Crystal; Symmetry; Case; Functional; Remark; Formation energy [eV per atom]
NaAg2CuI4; P-42m; -; DFT (r2SCAN); -; -0.65
Mn2LaSi2; I4/mmm; -; PET-OMat-S (machine-learned potential); -; -0.57
AgAlW2O8; P2/c; -; SCAN; doubtful: it includes the strain energy of another functional's geometry; -2.26
LaNiSnH2; P63/mmc; -; DFT (r2SCAN); -; -0.63
W2S3O3; Fmmm; -; DFT (PBEsol); -; -1.04
Zn2PBr; R3m; sheet, 1 layer; PBE+D3(BJ); -; -0.35
Ga2In2PSb3; C2; -; PET-MAD-S 1.6+D3(BJ) (machine-learned potential); -; -0.23
indium monoselenide; R3m; sheet, 1 layer thick; PET-MAD-S 1.6+D3(BJ) (machine-learned potential); -; -0.61